NaCuHgSnSe4 [I-4]
functional: DFT (r2SCAN)
remark: without LO-TO splitting
highest zone-center phonon: 231 cm-1

LiRhTe₂ [P3̄m1]
functional: PET-OMat-S (machine-learned potential)
lowest optical phonon at the zone centre (negative if imaginary): 129.3 cm⁻¹

AlCoRhNi [Pmmm]
functional: SevenNet-0 (machine-learned potential)
bulk modulus: 164 GPa

CsCdTlCl6 [P312], +1.5% biaxial strain in the (0001) plane
functional: DFT (PBEsol)
volume: 34.2 Å³/atom

Ag₂ZnGeS₃Se [Cm]
functional: hybrid DFT (HSE06)
remark: without LO-TO splitting
highest zone-center phonon: 375 cm-1

Ru₂GeSb [Pmc2₁]
functional: DFT (r2SCAN)
density: 9.914 g/cm³
mean distance to the nearest neighbour: 2.485 Å
lattice constant a: 3.206 Å
lattice constant b: 6.800 Å
lattice constant c: 6.093 Å
mean distance from the Ru site to its 10 nearest neighbours: 2.825 Å

Ga₃SeS₂ [P1̄]
functional: HSE06+D3(BJ)
theoretical band gap: 2.12 eV

PtTiGa [P63/mmc]
functional: DFT (PBEsol)
formation energy: -0.52 eV/atom